First-principles data

c-In2O3, point defect V_In, charge 0, spin 1/2, on the In site with 6 O at a mean 2.19 Å, about C2 symmetry, nucleus: In with 5 O at 2.09 to 2.19 Å, 2.51 Å from the atom with the most spin, mean of 2 alike | r²SCAN on HSE06 geometries (remark: the isotropic part lacks core polarization) | isotropic ¹¹⁵In hyperfine coupling a -31.8 MHz | axial ¹¹⁵In hyperfine coupling b (A∥ = a + 2b) 0.42 MHz